{"formula": "hexagonal LiNbO₂ (lithium niobite)", "sg": "P6₃/mmc", "case": "gap: HSE06, wavelength: 800, thickness: 500", "xc": "r²SCAN", "calculated EP at the smallest direct gap [eV]": 3.11}
{"formula": "monoclinic Bi₂Ir", "sg": "P2₁/c", "xc": "r2SCAN+rVV10", "bulk modulus K [GPa]": 108}